Calculated properties

diamond cubic Si, hydrogen in an interstitial position adjacent to a substitutional zinc atom, charge 0, spin 1/2, about C1 symmetry, nucleus: Si with 3 Si at 2.32 to 2.36 Å and 1 Zn at 2.37 Å, 4.0 Å from the atom with the most spin
functional: PBEsol on HSE06 geometries
remark: probably depends on the cell's size; the isotropic part lacks core polarization
isotropic ²⁹Si hyperfine coupling a: -22.3 MHz
axial ²⁹Si hyperfine coupling b (A∥ = a + 2b): -11.0 MHz